Calculated properties

According to r2SCAN, the (20-21) surface of Ti$_{2}$Be$_{3}$Ge (P6$_{3}$/mmc, hexagonal) has a specific surface energy of 2.15 J m⁻².

At the r²SCAN, intrinsic part, bands filled at 300 K level, W$_{3}$Ge$_{2}$ (I4/mmm, tetragonal) shows an intrinsic spin Hall conductivity calculated with r²SCAN of -992 ħ/e S/cm and a σ$_{SH}$ (r2SCAN, spin ∥ spin current) of 177 ħ/e S/cm.

At the r2SCAN level, Y5N3S2 (R-3m) shows a magnetization M of 0.00 μ_B/atom.

At the MPB, on r²SCAN with the gap of HSE06 level, wolframite indium tantalate (P2/c, monoclinic) shows a short-wavelength limit of anomalous group-velocity dispersion in a waveguide of 576 nm.